Simulation summary

* tetragonal germanium dihydride (GeH2) in No. 96, [100]–[001] shear strain: +2.25%: vdW-DF-C09 calculated minimum direct band gap 1.435 eV